rhombohedral indium gallium zinc oxide in R3m, platinum substituting for gallium, ordered model, charge -1, Pt relaxed off the site | HSE06 (partly with r2SCAN force constants) + T-matrix (remark: not checked against measurements; the defect's scattering is probably a little low; a charged defect's resonance can depend on the cell's size; the real, disordered material conducts heat much less well) | lowest resonant phonon-scattering frequency (sharp or broad, from the scattering phase shifts) 2.5 THz
4H-silicon carbide, nickel substituting for carbon, 4H polytype, quasi-cubic (k) C site, charge +2, Ni relaxed off the site, like an interstitial beside a vacancy | PBEsol (partly with r2SCAN force constants) + T-matrix (remark: not checked against measurements; the defect's scattering is probably a little low; a charged defect's resonance can depend on the cell's size; from a small supercell, whose images affect the defect strongly) | lowest resonant phonon-scattering frequency (sharp or broad, from the scattering phase shifts) 3.2 THz